Computed values

Within DFT (r2SCAN), Y2Ti2Si2C (I4/mmm, No. 139) is found to have a ⟨ε2^inter⟩ (800–2500 nm) of 21.
Within DFT (r2SCAN), La2NiPdN (P4/mmm, No. 123) is found to have a ⟨ε2^inter⟩ (800–2500 nm) of 16.
Mg3Au5 (Cmmm) was studied in DFT (r2SCAN), where its ⟨ε2^inter⟩ (800–2500 nm) equals 44.
Mg2PtIn (P63/mmc) was studied in DFT (r2SCAN), where its ⟨ε2^inter⟩ (800–2500 nm) equals 19.
LaAuZnGe2 (I-4m2, No. 119) was studied in DFT (r2SCAN), where its ⟨ε2^inter⟩ (800–2500 nm) equals 31.
CaPt5P2 (Immm, No. 71) was studied in DFT (r2SCAN), where its ⟨ε2^inter⟩ (800–2500 nm) equals 31.
CaMnBi2 (P4/nmm, No. 129) was studied in r2SCAN+rVV10, where its ⟨ε2^inter⟩ (800–2500 nm) equals 7.0.
Within DFT (r2SCAN), HfZrNi4In2 (P-6m2) is found to have a ⟨ε2^inter⟩ (800–2500 nm) of 26.
CaIrGa2Al2 (Pmma, No. 51) was studied in DFT (r2SCAN), where its ⟨ε2^inter⟩ (800–2500 nm) equals 16.
Cu4Au5Ga (P4/mmm, No. 123) was studied in DFT (r2SCAN), where its ⟨ε2^inter⟩ (800–2500 nm) equals 23.
Within DFT (r2SCAN), NbAlB (Cmcm, No. 63) is found to have a ⟨ε2^inter⟩ (800–2500 nm) of 14.
Within DFT (r2SCAN), BaAg2InGe (Imm2, No. 44) is found to have a ⟨ε2^inter⟩ (800–2500 nm) of 17.
La2AgAu4Si3 (P-4m2, No. 115) was studied in DFT (r2SCAN), where its ⟨ε2^inter⟩ (800–2500 nm) equals 31.
Within DFT (r2SCAN), CoNi5Pt2 (I4/mmm, No. 139) is found to have a ⟨ε2^inter⟩ (800–2500 nm) of 43.
Ti2Rh5Ge (Pbam) was studied in DFT (r2SCAN), where its ⟨ε2^inter⟩ (800–2500 nm) equals 32.
La3P (Pnma) was studied in r2SCAN+rVV10, where its ⟨ε2^inter⟩ (800–2500 nm) equals 50.